DFT results

According to r2SCAN, a neutral missing copper atom in Hf8CuAu3 intermetallic (P4/mmm) (Cu-rich chemical potentials) has a formation energy E_f of 1.3 eV.

According to HSE06, Sn(SO4)2 (P-3) has a cell volume per atom of 15 Å³/atom.

According to r2SCAN, Sc5Hf6N12 (C2/m) has a crystal density of 8.92 g/cc, an energy above the lowest-energy combination of other phases of 45 meV atom⁻¹, a cohesive energy of 7.06 eV per atom and a Fermi-level density of states of 0.15 per eV per atom.

At the HSE06 level, (H3O)8HgSn3Cl24·32H2O (P-1) shows a calculated band gap with SOC of 1.42 eV.

According to r2SCAN, Tl2Ag2GeS4 (C222) has a cell volume per atom of 27 Å³/atom.

According to r2SCAN, the Ag15Cd8ZnAlGe7Se32(101) surface (P1) has a surface energy of 0.3 J m⁻².

At the HSE06 level, Ba3In3Ge2TaO14 (P321) shows a cell volume per atom of 16 Å³/atom.

At the r2SCAN level, HfTi4C4N (R-3m) shows a net magnetic moment μ of 0.0 μB/atom.